With CCSD(T)//ωB97X-D3(BJ), we obtain for S⁻ formation from gaseous RhS$_{2}$ by electron-induced ion-pair dissociation, leaving RhS⁺ (remark: not checked against measurements; some of this molecule's thresholds have a large triples correction; a ground state's spin is unsure; a species has a lower, rearranged form) a reaction threshold energy from thermochemistry at 0 K of 9.54 eV.
Calculations on an ordered monolayer of the thiol C8H18S (R-SH → RS* + H*, R = octyl, H* on a surface anion) on bare m-WO$_{3}$(001) surface (molecules packed at 1.84 per nm², 1 to a cell) with BEEF-vdW on rev-vdW-DF2 geometries (remark: not checked against measurements; protons moved, so the layer isn't quite the equation's product) yield a monolayer formation energy per molecule from the uncoated substrate and the vapor (negative values favorable) of -1.00 eV.
Calculations on CH$_{3}$NCH$_{2}$ surface species on a NiSi$_{2}$(111) slab with silicon termination with r2SCAN+rVV10//rev-vdW-DF2 (remark: the same calculation in rev-vdW-DF2 missed its lab check) yield a surface binding energy of the adsorbate, E$_{b}$ (negative if bound) of -1.50 eV and a formation energy taking CH$_{4}$(g), NH$_{3}$(g) and H$_{2}$(g) as reference states of 2.00 eV.
With PBEsol on rescaled r2SCAN geometries, we obtain for an unsupported 0.45-nm-thick nanosheet with (100) faces, made of AlIr in Pm$\bar{3}$m, cubic (3 atomic planes, both outermost planes Al, [010] transport at 300 K) (remark: not checked against measurements) a width-normalized ballistic conductance at ΔE$_{F}$ = -0.2 eV of 4.67 G₀/nm, a width-normalized ballistic conductance at ΔE$_{F}$ = -0.1 eV of 5.07 G₀/nm, a width-normalized ballistic conductance at ΔE$_{F}$ = +0.1 eV of 6.46 G₀/nm and a width-normalized ballistic conductance at ΔE$_{F}$ = +0.2 eV of 6.70 G₀/nm.
With RPBE, we obtain for Mn-doped Σ3 (112)[1$\bar{1}$0] symmetric tilt grain boundary in bcc Mo (1 solute atom per 0.73 nm²) (remark: only its sign in r2SCAN was checked against measurements) a ΔW$_{sep}$ per solute atom (Rice-Wang), solute at the most stable site of either fracture surface, negative for embrittlement of -0.40 eV.
With r2SCAN+rVV10, we obtain for orthorhombic antipolar Hf$_{0.5}$Zr$_{0.5}$O$_{2}$ (space group No. 61, Pbca) containing silicon on 6.25% of its cation sites (coherent with the (001) plane of the polar phase at -1% biaxial strain, in its own most stable orientation, one SQS supercell (Hf$_{15}$Zr$_{15}$Si$_{2}$O$_{64}$)) a cell volume per cation of 32.94 Å^3 and an average in-plane normal stress, (σ$_{1}$ + σ$_{2}$)/2, tension positive of 1.1 GPa.
Calculations on the first intermediate (INT1) of the Si(GeH$_{3}$)$_{3}$-GeH$_{3}$ + OH⁻ reaction in water (Si–Ge bond cleavage, cluster model of SiGe) (3 further explicit waters, etchant at 1 mol/L, associative path; at this point: adduct) with B3LYP-D4/C-PCM yield a Si–Ge distance to the leaving group of 2.929 Å, a length of the new Si-O bond of 1.790 Å and an angle θ between the newly formed bond and the bond to the leaving group (LG) of 177 °.
Calculations on the reaction RuCpEt(CO)2 → C9H9O2Ru* + H* (by C-H scission; RuCpEt(CO)2 = dicarbonyl(cyclopentadienyl)(ethyl)ruthenium) at a full inhibitor layer of acetic acid (bound by AcOH → C2H3O2* + ½ H2; 7.6 per nm²), less one molecule per cell, on bare ruthenium(0001) (supercell area of 1.57 nm²) with rev-vdW-DF2//r2SCAN+rVV10 (remark: not checked against measurements; a product has no bond to the surface, and might desorb; other bonds change too) yield a reaction energy from the separated reactants to the adsorbed products of 0.77 eV.